At the r²SCAN level, an O atom (neighbours Ga at 1.86 Å (which has 4 O), In at 2.10 Å (5 O), In at 2.15 Å (5 O)) in amorphous phase of InGaZnO₄ (270 K/ps quench) (undefected host, quenched structure no. 1) (remark: not checked against measurements; a learned potential made the glass) shows an O 1s binding energy shift in the initial-state approximation, relative to the O mean in the pristine film of -0.27 eV.